Compound	System	Functional	Remark	Result
amorphous Al₂O₃ surface with an OH density of 7.2 nm⁻²	reaction O-H* + AlMe3 → O-AlMe2* + CH4 (AlMe3 = trimethylaluminium) at a full inhibitor layer of acetic acid (bound by AcOH + OH* → C2H3O2* + H2O; 5.4 per nm²), less one molecule per cell,, slab cell with a surface area of 1.11 nm²	optB88-vdW//r2SCAN+rVV10	not checked against measurements; an unconfirmed saddle; one patch of a glass that a learned potential made; the reference layer relaxed to a lower form; the slab has a lower form	apparent barrier (transition state vs. separated reactants) -0.51 eV; activation barrier relative to the adsorbed state 1.00 eV; transition-state energy difference between the inhibited and uninhibited surfaces (inhibited − uninhibited, each at its best site) 0.96 eV
bare W(110)	reaction [C2H5O]* + Hf(OtBu)4 → OtBu* + [C2H5O]Hf(OtBu)3 (Hf(OtBu)4 = tetrakis(tert-butoxo)hafnium) at a full inhibitor layer of ethanol (bound by EtOH → C2H5O* + ½ H2; 6.7 per nm²), less one molecule per cell,, 1.48 nm² cell	r2SCAN+rVV10	not checked against measurements; from a constrained structure, not a true saddle; the reference layer relaxed to a lower form	apparent barrier (transition state vs. separated reactants) 4.04 eV; activation barrier relative to the adsorbed state 4.98 eV
clean Ru(0001)	reaction Ru(EtCp)2 → C14H17Ru* + H* (by C-H scission; Ru(EtCp)2 = bis(ethylcyclopentadienyl)ruthenium) at a full inhibitor layer of aniline (bound by aniline → C6H6N* + ½ H2; 1.9 per nm²), less one molecule per cell,, slab cell with a surface area of 1.57 nm²	optB88-vdW//r2SCAN+rVV10	not checked against measurements	apparent barrier (transition state vs. separated reactants) -1.11 eV; activation barrier relative to the adsorbed state 0.53 eV; transition-state energy difference between the inhibited and uninhibited surfaces (inhibited − uninhibited, each at its best site) 0.57 eV; energy of the adsorbed products relative to the separated reactants -1.83 eV
amorphous SiO₂ surface with an OH density of 4.1 nm⁻²	reaction O-H* + HfCl4 → O-HfCl3* + HCl at a full inhibitor layer of (dimethylamino)trimethylsilane (bound by SiMe3(NMe2) + H* → SiC3H9* + C2H7N; 2.8 per nm²), slab cell with a surface area of 1.45 nm²	ωB97M-V//r2SCAN+rVV10	not checked against measurements; one patch of a glass that a learned potential made; the slab has a lower form	apparent barrier (transition state vs. separated reactants) 0.53 eV; activation barrier relative to the adsorbed state 1.15 eV; transition-state energy difference between the inhibited and uninhibited surfaces (inhibited − uninhibited, each at its best site) 1.25 eV; energy of the adsorbed products relative to the separated reactants -0.13 eV; reaction energy between isolated reactants and isolated products 0.13 eV
bare Cu(111)	reaction HfCl4 → HfCl3* + Cl* at a full inhibitor layer of butylphosphonic acid (bound by BuPO3H2 → PC4H10O3* + ½ H2; 5.4 per nm²), 1.48 nm² cell	optB88-vdW//r2SCAN+rVV10	not checked against measurements; the inhibitors move aside, over an unknown barrier; the top may be a constrained point on the way into the layer	apparent barrier (transition state vs. separated reactants) 2.99 eV; transition-state energy difference between the inhibited and uninhibited surfaces (inhibited − uninhibited, each at its best site) 3.69 eV
clean Mo(110)	reaction MoO2Cl2 → MoO2Cl2* (between the inhibitors) at a full inhibitor layer of ethanethiol (bound by EtSH → C2H5S* + ½ H2; 5.9 per nm²), slab cell with a surface area of 1.54 nm²	rev-vdW-DF2//r2SCAN+rVV10	not checked against measurements; the inhibitors move aside, over an unknown barrier; the top may be a constrained point on the way into the layer	apparent barrier (transition state vs. separated reactants) -0.04 eV
clean TiN(100)	reaction Ru(tmm)(CO)3 → Ru(tmm)(CO)2* + CO* (Ru(tmm)(CO)3 = tricarbonyl(trimethylenemethane)ruthenium) at a full inhibitor layer of N,N-dimethylaniline (bound by PhNMe2 → C8H10N* + ½ H2; 2.2 per nm²), less one molecule per cell,, slab cell with a surface area of 1.78 nm²	optB88-vdW//r2SCAN+rVV10	not checked against measurements; its electronic state is in doubt	apparent barrier (transition state vs. separated reactants) -0.75 eV; activation barrier relative to the adsorbed state 0.38 eV; transition-state energy difference between the inhibited and uninhibited surfaces (inhibited − uninhibited, each at its best site) -0.18 eV; energy of the adsorbed products relative to the separated reactants -0.90 eV
amorphous HfO2 with 6.7 OH per nm²	reaction [C6H13S]* + HfCp(NMe2)3 → NMe2* + [C6H13S]Hf(C5H5)(NMe2)2 (HfCp(NMe2)3 = (cyclopentadienyl)tris(dimethylamido)hafnium) at a full inhibitor layer of hexanethiol (bound by HexSH + OH* → C6H13S* + H2O; 4.2 per nm²), less one molecule per cell,, 1.19 nm² cell	rev-vdW-DF2//r2SCAN+rVV10	not checked against measurements; from a constrained structure, not a true saddle; one patch of a glass that a learned potential made	apparent barrier (transition state vs. separated reactants) 1.03 eV; activation barrier relative to the adsorbed state 1.86 eV
amorphous Si₃N₄, surface groups: 4.3 NH₂/nm² + 4.3 NH/nm²	reaction Mo(cht)(CO)3 → Mo(cht)(CO)2* + CO (Mo(cht)(CO)3 = tricarbonyl(cycloheptatriene)molybdenum) at a full inhibitor layer of acetylacetone (enol) (bound by Hacac + NH2* → C5H7O2* + NH3; 3.4 per nm²), less one molecule per cell,, slab cell with a surface area of 1.16 nm²	ωB97M-V//r2SCAN+rVV10	not checked against measurements; from a constrained structure, not a true saddle; its edge-sharing tetrahedra may be unusually reactive; one patch of a glass that a learned potential made; the slab has a lower form	apparent barrier (transition state vs. separated reactants) 1.96 eV; activation barrier relative to the adsorbed state 2.82 eV; transition-state energy difference between the inhibited and uninhibited surfaces (inhibited − uninhibited, each at its best site) 1.42 eV
Si-rich a-SiN:H with 13 at.% H (Si₅₂N₅₆H₁₆ model)	reaction Si-N + H2O → Si-OH + H-N of one molecule with one Si-N bond, at one 1.81 Å bond picked for a low product, with the attacked Si bonded to 1 H, 2 N and 1 Si, and the leaving N to 3 Si at angles of 107° and 133° to the bond	PBE0-D3(BJ) on r2SCAN+rVV10 geometries	barely checked against measurements; the glass is a bond-switching model; probably about 0.2 eV too low, to judge by coupled cluster on molecules; includes a lasting rearrangement of the glass	relative TS energy ΔETS (w.r.t. the gas-phase reactant and guest-free glass) 0.55 eV